PBE run on CoAgSi4 (R-3m), neutral interstitial silver (Ag_i), 24-site supercell, all Δμ = 0 relative to the elemental phases (remark: doubtful: it includes the strain energy of another functional's geometry) finished: energy of formation = 0.81 eV
r²SCAN run on Ti2CN (Pmmn), neutral vacancy on the carbon sublattice (V_C), 32-site supercell, all Δμ = 0 relative to the elemental phases finished: energy of formation = 1.31 eV
r²SCAN run on Ti2N2O (Cmc2_1), neutral interstitial nitrogen (N_i), 30-site supercell, all Δμ = 0 relative to the elemental phases (remark: doubtful: it includes the strain energy of another functional's geometry) finished: energy of formation = 2.43 eV
PBEsol run on MnRh2Ti (Fm-3m), neutral vacancy on the rhodium sublattice (V_Rh), 32-site supercell, all Δμ = 0 relative to the elemental phases finished: energy of formation = 2.12 eV
PBE+D3 run on δ-GaSe (P63mc), neutral Se vacancy (site 3 of 4), 48-atom cell, Ga-rich (remark: doubtful: it includes the strain energy of another functional's geometry) finished: energy of formation = 1.56 eV
PBE run on ordered Mg0.2Cd0.8Se (Cm), neutral vacancy on the selenium sublattice (V_Se) (site 1 of 5), 30-site supercell, all Δμ = 0 relative to the elemental phases finished: energy of formation = 2.86 eV
r²SCAN run on TiGeSi (C2/c), neutral germanium-on-titanium antisite (Ge_Ti), 36-site supercell, all Δμ = 0 relative to the elemental phases finished: energy of formation = 4.77 eV
PW91 run on InGaAl2O6 (R3), neutral gallium-on-aluminum antisite (Ga_Al) (site 2 of 2), 40-site supercell, all Δμ = 0 relative to the elemental phases (remark: doubtful: it includes the strain energy of another functional's geometry) finished: energy of formation = 2.99 eV
LDA run on Ga2Al2PSb3 (R3m), neutral phosphorus-on-gallium antisite (P_Ga) (next to 3 P and 1 Sb), 32-site supercell, all Δμ = 0 relative to the elemental phases (remark: doubtful: it includes the strain energy of another functional's geometry) finished: energy of formation = 1.79 eV
PET-OMat-S (machine-learned potential) run on Ga4Al2N5P (P3m1), neutral vacancy on the nitrogen sublattice (V_N) (site 3 of 5), 36-site supercell, all Δμ = 0 relative to the elemental phases finished: energy of formation = 3.20 eV
PBE run on SnGe4Si7 (P1), neutral vacancy on the silicon sublattice (V_Si) (site 6 of 7), 24-site supercell, all Δμ = 0 relative to the elemental phases finished: energy of formation = 1.55 eV
revTPSS run on Pb2ZrTiO6 (Pmm2), neutral O interstitial, 30-atom cell, from the pure elements (remark: doubtful: it includes the strain energy of another functional's geometry) finished: energy of formation = 0.92 eV